Computed values

the reaction Rh(CH2CHCH2)(CO)2* + O* → Rh(CH2CHCH)(CO)2* + OH* on Rh(211) precovered with 7.5 O per nm², 1.07 nm² cell by harmonic transition-state theory on r²SCAN+rVV10//rev-vdW-DF2 (remark: the same calculation in rev-vdW-DF2 missed its lab check on clean surfaces' barriers; the layer rearranges into a higher form than its reference, and a lower one may exist; the slab's lower magnetic state isn't used; may be too fast, as any rise to the separated fragments isn't counted) → lg(kf/s⁻¹) at 200 °C, site-normalised, unit coverages 1.6, lg(kf/s⁻¹) at 300 °C, site-normalised, unit coverages 3.6, lg(kf/s⁻¹) at 400 °C, site-normalised, unit coverages 5.0
the reaction Ir(C2H4)2(Cp)* → Ir(C2H4)2* + (Cp)* on Ir(211) precovered with 5.5 H per nm², 1.82 nm² cell by harmonic transition-state theory on RPBE//rev-vdW-DF2 (remark: an adsorbate's ring lies on the surface, and has nearly left its metal; the barrier may be far too high, as the path may not begin at the reactant's lowest pose; may be too fast, as any rise to the separated fragments isn't counted) → log₁₀ of the forward rate constant kf (s⁻¹) at 200 °C -4.0, log₁₀ of the forward rate constant kf (s⁻¹) at 300 °C -1.1, log₁₀ of the forward rate constant kf (s⁻¹) at 400 °C 0.9
dissociation of adsorbed MoO₂Br₂ into adsorbed MoOBr₂ and O on B-precovered Mo(110) (23.2 B atoms per nm²), simulation cell of 1.12 nm² in the surface plane by harmonic transition-state theory on optB88-vdW//rev-vdW-DF2 (remark: the same calculation in rev-vdW-DF2 missed its lab check on clean surfaces' barriers; a ligand has nearly left the adsorbed molecule; may be too fast, as any rise to the separated fragments isn't counted) → log₁₀ of the forward rate constant kf (s⁻¹) at 200 °C 9.8, log₁₀ of the forward rate constant kf (s⁻¹) at 300 °C 10.3, log₁₀ of the forward rate constant kf (s⁻¹) at 400 °C 10.7
the reaction RuCl2(CO)3* → RuCl(CO)3* + Cl* on Ru(0001) precovered with 3.9 C2H5 per nm², 1.02 nm² cell by harmonic transition-state theory on r²SCAN+rVV10//rev-vdW-DF2 (remark: the same calculation in rev-vdW-DF2 missed its lab check on clean surfaces' barriers; the saddle has no imaginary mode on a rigid slab; the layer rearranges into a higher form than its reference, and a lower one may exist; may be too fast, as any rise to the separated fragments isn't counted) → log₁₀ of the forward rate constant kf (s⁻¹) at 200 °C 8.7, log₁₀ of the forward rate constant kf (s⁻¹) at 300 °C 9.3, log₁₀ of the forward rate constant kf (s⁻¹) at 400 °C 9.8, log10 of the reactive sticking probability at 300 °C, assuming no blocking by the layer 0.0
reaction AlCpCl* → AlCl* + (Cp)* on Al/Cu-terminated η2-CuAl(001) (axes b < c < a) by harmonic transition-state theory on rev-vdW-DF2 (remark: this method missed its lab check on barriers) → log₁₀ of the forward rate constant kf (s⁻¹) at 200 °C 8.9, log₁₀ of the forward rate constant kf (s⁻¹) at 300 °C 9.4, log₁₀ of the forward rate constant kf (s⁻¹) at 400 °C 9.8, base-10 logarithm of the per-site reverse rate constant in s⁻¹ at 300 °C and unit coverages 7.1